HSE06 ΔSCF on r2SCAN+rVV10 geometries run on clean α-Al2O3(0001), Cl atom (in Cl3Sn; bonded to Sn, and to Al of the surface; one of 3 alike) of reacted SnCl4 (split into Cl3Sn (on Al and O) and Cl (on Al)), areal coverage of 0.73 per square nanometer (remark: its lab check passed, but had no case like this; other products may be lower; less sure, as electrons probably drifted into a level that the hole pulls down) finished: core-level Cl 2p3/2 binding energy (from the vacuum level of the adsorbate-free surface, calibrated to one measured line) = 205.80 eV
r2SCAN ΔSCF on r2SCAN+rVV10 geometries run on pristine Cu(111), Cl atom (bonded to Mo, and to 2 Cu of the surface) of intact adsorbed MoO2Cl2, areal coverage of 1.14 per square nanometer (remark: its lab check passed, but had no case like this; partly dissociated, with a bond stretched by over 18%; at best metastable, as a reacted form is lower) finished: core-level Cl 2p3/2 binding energy (from the Fermi level, calibrated to one measured line) = 198.18 eV